Formula, Symmetry, Case, Functional, Remark, Result
disilicon dinitride oxide, Cmc2₁, vacancy–vacancy complex (Vac_O–Vac_O), DFT-HSE06, -, metastable (2+/3+) triple donor level above the valence band 0.02 eV; metastable (2+/3+) triple donor level below the conduction band 6.59 eV; metastable (+/2+) double donor level above the valence band 1.63 eV; metastable (+/2+) double donor level below the conduction band 4.98 eV; metastable (0/+) donor level above the valence band 0.95 eV; metastable (0/+) donor level below the conduction band 5.66 eV
zinc-blende GaP, F-43m, Si on Ga's site next to a vacancy of P, DFT-r2SCAN, Si_Ga–v_P can rearrange into a lower defect; v_P can rearrange into a lower defect, "complex binding energy (Si_Ga⁺ + Vac_P⁺ → (Si_Ga–Vac_P)²⁺, energy cost of separating the pair) -0.23 eV; complex binding energy (Si_Ga⁺ + Vac_P⁻ → (Si_Ga–Vac_P)⁰, energy cost of separating the pair) 0.38 eV; complex binding energy (Si_Ga⁺ + Vac_P²⁻ → (Si_Ga–Vac_P)⁻, energy cost of separating the pair) 0.95 eV"
alpha-aluminum oxide, -, C–Zr complex (C_Al–Zr_Al), PBE0, C_Al–Zr_Al(-4) has rearranged away from the named sites; the host may rearrange around C_Al–Zr_Al(-4); the host may rearrange around C_Al(-3), "complex binding energy (C_Al³⁻ + Zr_Al⁻ → (C_Al–Zr_Al)⁴⁻, energy cost of separating the pair) 4.12 eV"
barium orthothiophosphate(10-11) surface, P-3m1, "terminated by 2 S, with Ba beneath", r2SCAN+rVV10, -, scalar surface stress ½ Tr f (positive if tensile) 0.6 N/m
cubic indium(III) oxide, -, vacancy–vacancy complex (Vac_O–Vac_O), DFT-HSE06, -, (2+/4+) transition level above the valence band 1.53 eV; (2+/4+) transition level below the conduction band 1.08 eV
Tb-Pd-In compound TbPdIn, P-62m, "(10-10) slab, terminated by a half-occupied layer of TbPdIn, with In beneath", DFT-r2SCAN, -, electron work function 3.85 eV
loellingite iron diarsenide, -, "O replacing As (O_As), at the defect's most favorable μ limit", r2SCAN with HSE06 band edges, -, defect formation energy E^f for a mid-gap Fermi level 2.46 eV
Sr3Ag2Al7, R-3m, "(0001) surface, ending in half a plane of Al over Sr", DFT-r2SCAN, -, scalar surface stress ½ Tr f (positive if tensile) 1.7 N/m
Ba2TiSe4, P21/m, "(001) surface, ending in Ba over Se", r2SCAN+rVV10, -, "Ba surface-atom displacement along the outward normal, referenced to the slab center -0.34 angstrom"
Zn2Si2SbAs3, C2, "As on Sb's site, in the growth that favours it most", r2SCAN with HSE06 band edges, "Its formation energy is below zero at every Fermi level, so either the crystal takes up this defect in bulk, or a competing phase that would limit it isn't listed", defect formation energy E^f for a mid-gap Fermi level -0.22 eV
monoclinic HfO2, P21/c, Zr on Hf's site next to interstitial F, DFT-HSE06, Zr_Hf–F_i(+1) can rearrange into a lower defect; Zr_Hf–F_i can rearrange into a lower defect; shallow levels aren't counted, q_max (most positive stable charge) 1 e
Y-Ni-Rh-Ga compound Y₂Ni₃RhGa₄, P-4m2, "(100) slab, YNi₂Ga₂-terminated, with YNiRhGa₂ beneath and, on the other side, YNiRhGa₂-terminated, with YNi₂Ga₂ beneath", DFT-r2SCAN, -, surface energy averaged over both terminations 1.59 J/m2; isotropic part of the mean tensile surface stress 1.0 N/m